Simulation summary

We ran band alignment (HSE06, as a correction to r2SCAN+rVV10) on the tetragonal CuAl₃P₂Se₂ (0 0 1) surface (space group P4̄m2) and found that its limiting barrier from CdTe by HSE06 is -0.33 eV, its barrier for holes from CdTe by HSE06 at the most stable face is -0.33 eV and its barrier for electrons from CdTe by HSE06 at the most stable face is 0.64 eV.
We ran band alignment (HSE06, as a correction to r2SCAN+rVV10) on the rhombohedral Mg₃TeO₆ (112̄0) surface (space group R3̄) (remark: about 0.6 eV more on a face of like energy) and found that its limiting barrier from CdTe by HSE06 is 1.15 eV and its barrier for holes from CdTe by HSE06 at the most stable face is 1.15 eV.